Q: What does DFT-r2SCAN give for AuGeP (R3m)?
A: The mass per unit volume is 7.63 g/cm3, the energy relative to competing phases is 52 meV atom⁻¹ and the cohesive energy is 3.69 eV atom⁻¹.

Q: What does DFT-r2SCAN give for ordered Rb₀.₅Li₀.₅O (Pnma)?
A: The heat of formation is -1.36 eV atom⁻¹.

Q: What does DFT-r2SCAN give for CuRe₂₃Ti₅ (Cm) (nonmagnetic calculation)?
A: The average volume per atom is 15.1 A^3/atom.

Q: What does DFT-PBEsol give for Ga₄Ni₁₂B (P4/mmm)?
A: The shear modulus is 76 GPa and the elastic modulus (E) is 204 GPa.